First-principles data

Formula & Symmetry & Case & Method & Result \\
\hline
AuRu$_2$Sc$_3$ & P4/mmm & - & r²SCAN & lattice constant a 3.267 Å; lattice constant c 9.672 Å \\
MoTiHf$_2$N$_2$ & Amm2 & P$_{\mathrm{N}}$ (next to 4 Hf, 1 Mo and 1 Ti), site fraction 1/8 & r²SCAN & lattice constant a 3.208 Å; lattice constant b 7.642 Å; lattice constant c 7.028 Å; mean distance from the doped site to its 6 nearest neighbours 2.368 Å; change in volume per atom 4.655 % \\
AuPt$_5$ & P4/mmm & Ni$_{\mathrm{Pt}}$ (site 3 of 3), dopant: Ni, 5% & r²SCAN & lattice constant a 2.796 Å; lattice constant c 11.90 Å; mean distance from the doped site to its 12 nearest neighbours 2.744 Å; change in volume per atom -0.867 % \\
W$_2$Fe$_3$V$_3$Zr$_4$ & R$\bar{3}$m & - & r²SCAN & lattice constant a 5.172 Å; lattice constant c 50.92 Å; density 8.893 g/cm³; mean distance to the nearest neighbour 2.715 Å; mean distance from Zr to its 16 nearest neighbours 3.071 Å \\
Hf5Se7Te3 & P3m1 & Sn substituting for Hf (site 5 of 5), 1 in 15 & rVV10 & lattice constant a 3.863 Å; lattice constant c 32.12 Å; mean distance from the doped site to its 6 nearest neighbours 2.958 Å; change in volume per atom 1.203 % \\
Te & P2$_1$2$_1$2$_1$ & Bi$_{\mathrm{Te}}$ (site 2 of 4), site fraction 1/32 & r²SCAN & lattice constant a 7.570 Å; lattice constant b 8.543 Å; lattice constant c 9.609 Å; mean distance from the doped site to its 3 nearest neighbours 3.041 Å; change in volume per atom -1.237 % \\
HgCu$_2$SiSe$_2$Te$_2$ & Fmm2 & In$_{\mathrm{Hg}}$, site fraction 1/4 & r²SCAN & lattice constant a 8.586 Å; lattice constant b 8.485 Å; lattice constant c 11.18 Å; mean distance from the doped site to its 4 nearest neighbours 2.840 Å; change in volume per atom 0.666 % \\
NiSe2V2O10 & P-1 & - & r²SCAN & lattice constant a 4.856 Å; lattice constant b 6.299 Å; lattice constant c 6.534 Å \\
Hf$_3$P & Cmcm & - & r²SCAN & lattice constant a 3.503 Å; lattice constant b 10.37 Å; lattice constant c 8.427 Å; density 12.30 g/cm³; mean distance to the nearest neighbour 2.677 Å; shortest distance between two atoms 2.652 Å \\
BiInK$_2$Br$_6$ & R3 & Zn$_{\mathrm{In}}$, site fraction 1/4 & r²SCAN & lattice constant a 7.982 Å; lattice constant c 20.39 Å; mean distance from the doped site to its 6 nearest neighbours 2.860 Å; change in volume per atom -4.085 % \\
RuBa$_2$N$_2$ & I4/mmm & - & r²SCAN & lattice constant a 4.164 Å; lattice constant c 13.09 Å \\
Zr$_2$Hf & P6/mmm & - & r²SCAN & lattice constant a 5.008 Å; lattice constant c 3.127 Å \\
Al$_2$Pt$_3$Zr & P6$_3$/mmc & - & r²SCAN & lattice constant a 4.277 Å; lattice constant c 12.24 Å \\
V$_5$BGe$_3$ & P6$_3$/mcm & Ti$_{\mathrm{V}}$ (8-fold site), site fraction 1/20 & r²SCAN & lattice constant a 7.313 Å; lattice constant c 4.925 Å; mean distance from the doped site to its 8 nearest neighbours 2.556 Å; change in volume per atom 0.709 % \\
Co$_2$SrGeP & I4mm & Pb$_{\mathrm{Ge}}$, site fraction 1/5 & r²SCAN & lattice constant a 3.787 Å; lattice constant c 12.29 Å; mean distance from the doped site to its 4 nearest neighbours 2.557 Å; change in volume per atom 2.777 % \\
CuPtPS$_2$ & Cmc2$_1$ & - & r²SCAN & lattice constant a 3.685 Å; lattice constant b 15.70 Å; lattice constant c 5.735 Å \\